First-principles data

| compound | case | theory | bond order (Wiberg) of the Si–Ge linkage to the departing fragment | IAO partial charge of the central Si [e] | IAO partial charge of the leaving germanium atom [e] | highest occupied MO energy [eV] | LUMO energy (may be a diffuse state) [eV] |
|---|---|---|---|---|---|---|---|
| aqueous SiH2-Ge on an edge of a ten-atom cage cut from silicon and capped with H, as on a (100) face, with Si elsewhere | before any attack on the bond shown by the dash | ωB97M-V/SMD//B3LYP-D4 | 0.99 | 0.28 | -0.10 | -9.390 | 0.417 |